Calculated properties

crystal	symmetry	system	functional	remark	result	measured
LuGe2	Cmcm	-	HSE06	not checked against measurements	ballistic conductance per area (across the (111) plane) 0.635 ×10¹⁵ S/m²; ballistic conductance per area (mean over all planes) 0.580 ×10¹⁵ S/m²	-
aqueous oxidation of the Si-Si bond of SiH(GeH3)2-SiH3 (a cluster model of SiGe) by peracetic acid	-	3 further explicit waters, etchant at 1 mol/L, one-step oxidation	PBE0-D3(BJ)/SMD//B3LYP-D4	this method missed its lab check; the change with temperature is unreliable	log10 of the Eyring rate per bond in s⁻¹ (80 °C, 1 mol/L of etchant) -3.8	-
amorphous TiO2 with 4.1 OH per nm², carrying the product of Mo(CO)6 → Mo(CO)5* + CO	-	reaction Mo(CO)5* + H2 → Mo(CO)4(H2)* + CO, 1.46 nm² cell	optB88-vdW//r2SCAN+rVV10	not checked against measurements; one patch of a glass that a learned potential made; the ligand could probably leave far faster unaided	activation barrier (from the adsorbed state) 1.17 eV; transition-state energy (relative to the separated reactants) 1.08 eV	-
bare W(100) slab	-	one impact of a neutral 15 eV He atom, incident along the normal, on a line that passes 0.19 Å from W 1.5 Å below the top and 0.21 Å from W 4.7 Å below the top, slab at 0 K, at the moment of the greatest force on the projectile	r²SCAN	not checked against measurements; one trajectory, not a mean	potential energy (relative to the slab at rest and the projectile far away) 13.96 eV	-
RuO(tmm) adsorbed on Ru(10-11)	-	tmm: trimethylenemethane	optB88-vdW//rev-vdW-DF2	the same calculation in rev-vdW-DF2 missed its lab check	formation energy (against Ru(s), CH4(g), H2O(g) and H2(g)) 2.32 eV	-
NH-covered TiN(111) with one group on every site that the next nitrogen layer would occupy	-	reaction N-H* + Hf(NMe2)4 → N-Hf(NMe2)3* + HNMe2 (Hf(NMe2)4 = tetrakis(dimethylamido)hafnium), 0.93 nm² cell	rev-vdW-DF2//r2SCAN+rVV10	not checked against measurements; includes a surface proton's move; the gaseous product is hardly bound there	reaction energy (from the separated reactants to the adsorbed products) -0.02 eV	-
β-Ga2O3	-	Zr incorporated on the Ga sublattice, octahedral Ga site, charge +1, no free-carrier scattering, 1e20 defects/cm³, averaged over directions	HSE06 (partly with r2SCAN force constants) + T-matrix and Boltzmann transport	the same calculation in r2SCAN missed its lab check on dopants that give free carriers; the defect's scattering is probably a little low	lattice thermal conductivity at 300 K (free paths limited by boundaries to 20 nm) 5.19 W/(m K); lattice thermal conductivity at 300 K (free paths limited by boundaries to 100 nm) 8.08 W/(m K); lattice thermal conductivity at 300 K (free paths limited by boundaries to 1000 nm) 12.0 W/(m K)	-
2H-MoSe2	-	interstitial Ta atom	DD-RSH-CAM	a lower state may be missing; spin-orbit coupling matters here, and is left out; less sure for a partly filled d or f shell; a charge may not be stable; this method missed its lab check	transition level above valence band (+3/+2) 0.14 eV; transition level below conduction band (+3/+2) 1.24 eV	-
AlN(10-10), with one F on each top Al and one H on each top N, after replacing 6.5 N per nm² by 3 F each	-	reaction N(surface) + 3/2 F2(g) → 3 F(surface) + 1/2 N2(g), 0.93 nm² cell	rev-vdW-DF2//r2SCAN+rVV10	not checked against measurements; a rebuilt layer, which a real surface needn't reach	mean reaction energy (from zero up to this coverage) -10.32 eV	-
cubic InP	F-43m, no. 216	Zn incorporated on the In sublattice	r2SCAN+rVV10 with HSE06 band edges + a hydrogenic model with r2SCAN's band mass	this method missed its lab check	transition level above valence band (0/-1) 0.04 eV; transition level below conduction band (0/-1) 1.37 eV	InP (F-43m): defect level above the valence band 0.046 eV (for Zn, acceptor), defect level above the valence band 46.4 meV (for Zn, acceptor, In site)
otherwise hydrogen-covered (000-1) face of 4H-SiC with bilayer steps	-	reaction PH3(g) → PH2* + H* (dissociative adsorption; PH2 goes to the Si atom and H to the C atom) at an atom of a step's edge and a top atom bonded to it (bare Si and bare C), 2.62 nm² cell	r2SCAN+rVV10	-	zero-point correction to the activation barrier (from the adsorbed state) -0.11 eV; zero-point correction to the transition-state energy (relative to the separated reactants) -0.01 eV; zero-point correction to the adsorption energy before reaction 0.10 eV; zero-point correction to the reaction energy (from the separated reactants to the product) 0.14 eV	-
unsupported 8-cation-layer (010) slab cleaved from ferroelectric o-HfO2 (Pca21)	-	polar axis c, bare	one-shot HSE06 on r2SCAN+rVV10 orbitals and geometries	not checked against measurements; the k-mesh can miss a band edge	ionisation energy (mean of both faces) 8.18 eV; electron affinity (mean of both faces) 2.69 eV; calculated band gap (counting any surface states) 5.49 eV	-